Computed values

Task: estimate the PBEsol result for the WSi₂C₃ (010) surface (space group #44) (4.8 Å film).
Answer: workfunction 5.40 eV

Task: estimate the rev-vdW-DF2 result for a sheet of 2H-CdI2 (space group P-3m1) (1 layer).
Answer: E_vac − E_VBM 6.45 eV

Task: estimate the HSE06 result for Co2AgCu3 (space group P3m1) (remark: doubtful: it includes the strain energy of another functional's geometry).
Answer: formation energy from the elements 0.13 eV atom⁻¹

Task: estimate the HSE06 result for a neutral vacancy on the Yb sublattice in AuNi₄Yb (space group #216) (24-atom cell) (remark: doubtful).
Answer: total spin magnetic moment of the cell 12.15 μB